Simulation summary

| Compound | Space group | System | Functional | Result |
|---|---|---|---|---|
| Ga2AlP3 | I-4m2 | +2% biaxial strain in the (001) plane | r²SCAN | unit cell dimension a 3.939 Å; length of lattice vector c 16.05 Å; mass per unit volume 3.459 g/cm3; average nearest-neighbor distance 2.379 Å; shortest bond length from Al to its first coordination sphere 2.378 Å; distance from Al to its farthest first-shell neighbor 2.378 Å |
| WTiS2Se2 | #187 | lattice fixed to that of WNbS2Se2 | rVV10 | calculated band gap 0.00 eV |